First-principles data

InGaAl2P2Sb2 [P2] (-1.2% biaxial strain in the (001) plane) was studied in HSE06, where its maximum first-shell bond length around indium equals 2.730 Å and its out-of-plane strain ε⊥ for the (001) orientation equals 1.125 %.
ZnPt2In [Pmm2, no. 25] (+1% biaxial strain in the (010) plane) was studied in r2SCAN, where its maximum first-shell bond length around indium equals 3.062 Å and its out-of-plane strain ε⊥ for the (010) orientation equals -1.049 %.
Within r2SCAN, Ag2In [Cmcm, no. 63] (+0.75% biaxial strain in the (001) plane) is found to have a maximum first-shell bond length around indium of 3.139 Å.
Within r2SCAN, AgZn3InS5 [P1, no. 1] (at 4 GPa) is found to have a maximum first-shell bond length around indium of 2.476 Å and a volume strain εV of -4.966 %.